ωB97M-V/SMD//B3LYP-D4 predicts that the third intermediate in the aqueous oxidation of the Si-H bond of SiH2(NH2)-H (a cluster model of hydrogen-rich nitride or polysilazane) by HO2⁻ (3 further explicit waters, etchant at 1 mol/L, multistep oxidation; at this point: adduct) has a WBI(Si–H_leaving) of 0.75, an intrinsic atomic orbital (IAO) charge on the Si center of 1.04 e and a leaving-hydrogen IAO charge of -0.28 e. ωB97M-V/SMD//B3LYP-D4 gives the first transition state in the aqueous cleavage of the Si-H bond of SiH2(SiH3)-H (a cluster model of silicon) by F⁻ with NH4⁺ (3 further explicit waters, etchant at 1 mol/L, its parts already together, associative path; at this point: Si-F forms) a WBI(Si–H_leaving) of 0.86, an intrinsic atomic orbital (IAO) charge on the Si center of 0.47 e, a leaving-hydrogen IAO charge of -0.23 e and a Wiberg bond order of the Si–F bond being formed of 0.14. ωB97M-V/SMD//B3LYP-D4 predicts that the second transition state in the aqueous cleavage of the Si-H bond of SiH(SiH3)F-H (a cluster model of silicon) by HF (3 further explicit waters, etchant at 1 mol/L, associative path; at this point: Si-H breaks and H transfer) has a WBI(Si–H_leaving) of 0.37, an intrinsic atomic orbital (IAO) charge on the Si center of 1.19 e and a leaving-hydrogen IAO charge of -0.29 e. ωB97M-V/SMD//B3LYP-D4 predicts that the first transition state in the aqueous oxidation of the Si-H bond of SiH(GeH3)(OH)-H (a cluster model of SiGe) by HO2⁻ (3 further explicit waters, etchant at 1 mol/L, multistep oxidation; at this point: Si-O forms) has a WBI(Si–H_leaving) of 0.86, an intrinsic atomic orbital (IAO) charge on the Si center of 0.90 e, a leaving-hydrogen IAO charge of -0.22 e and a Wiberg bond order of the Si–O bond being formed of 0.15. ωB97M-V/SMD//B3LYP-D4 gives the transition state in the aqueous oxidation of the Si-H bond of Si-H on the dimer of a nine-atom cage cut from Si(100) and capped with H (a cluster model of silicon) by peracetic acid with HF (3 further explicit waters, etchant at 1 mol/L, its parts already together, one-step oxidation; at this point: Si-O forms, H-O forms, Si-H breaks, O-O breaks and 4 H transfers) a WBI(Si–H_leaving) of 0.66, an intrinsic atomic orbital (IAO) charge on the Si center of 0.38 e, a leaving-hydrogen IAO charge of -0.09 e and a Wiberg bond order of the Si–O bond being formed of 0.43.